Computed values

## Cs2CaCdI6 (P-3m1, #164)
r2SCAN+rVV10 results
electron effective mass m*: 0.55 m_e

## (NH4)2HAsO4 (P21/c, #14)
r2SCAN+rVV10 results
electron effective mass m*: 0.51 m_e

## Tl3AgI5 (P-62c, #190)
r2SCAN+rVV10 results
electron effective mass m*: 0.29 m_e

## SrYbI4 (P2/m, #10)
r2SCAN+rVV10 results
electron effective mass m*: 0.56 m_e

## Li2TlCrBr6 (R3)
r2SCAN+U+rVV10 results
electron effective mass m*: 2.40 m_e

## SnS (P4/m)
r2SCAN+rVV10 results
electron effective mass m*: 0.89 m_e
experiment: SnS (orthorhombic, Pnma): electron mass 0.45 m_e (density-of-states)

## Tb2Te3 (Fddd)
r2SCAN+rVV10 results
electron effective mass m*: 0.32 m_e

## Sr6CaMn4O13 (P21, #4)
r2SCAN+U results
electron effective mass m*: 18.00 m_e